The (100) surface of Sr2CdAs2 in Cmc21 (8.8 Å film) was studied in LDA (remark: doubtful: it includes the strain energy of another functional's geometry), where its surface energy equals 1.05 J m⁻². Within PBEsol+U, a (100)-oriented MgZn₂S₂Te surface in Imm2 (10.0 Å film) (remark: doubtful: it includes the strain energy of another functional's geometry) is found to have a surface energy of 0.36 J m⁻². a (110)-oriented Ca₅ZnIn₄ surface in P4/mmm (8.0 Å film) was studied in HSE06 (remark: doubtful: it includes the strain energy of another functional's geometry), where its surface energy equals 0.69 J m⁻². Within PBEsol, a (110)-oriented MgRhSb surface in F4̄3m (13.1 Å film) is found to have a surface energy of 1.07 J m⁻². Within PET-OMat-S (machine-learned potential), the (110) surface of PtNi4Cu4 in I4/mmm (10.7 Å film) is found to have a surface energy of 1.93 J m⁻². a (112̄0)-oriented Sc₂Pd₃Sn₂ surface in R3m (6.8 Å film) was studied in r²SCAN+SOC (remark: doubtful: it includes the strain energy of another functional's geometry), where its surface energy equals 1.28 J m⁻². Within LDA, a (010)-oriented TiNiGe surface in Pnma (7.4 Å film) (remark: doubtful: it includes the strain energy of another functional's geometry) is found to have a surface energy of 2.75 J m⁻². Within HISS, a (112̄0)-oriented wurtsalt ZnZrN₂ surface (6.5 Å film) (remark: doubtful: it includes the strain energy of another functional's geometry) is found to have a surface energy of 1.62 J m⁻². The (100) surface of Ag2GeS3 in Imm2 (5.7 Å film) was studied in r2SCAN, where its surface energy equals 0.31 J m⁻². The (110) surface of WRu2Ga in P4/mmm (8.4 Å film) was studied in PBEsol, where its surface energy equals 2.48 J m⁻². a (311)-oriented Te surface in Pm3̄m (10.5 Å film) was studied in r²SCAN+D3(BJ)+SOC (remark: doubtful: the cells may differ in a second way, such as a distortion that only some of them made, so their differences needn't come from the stated change), where its surface energy equals 0.31 J m⁻². a (112̄0)-oriented La₂IrAg surface in R3̄m (4.2 Å film) was studied in PBEsol, where its surface energy equals 0.95 J m⁻².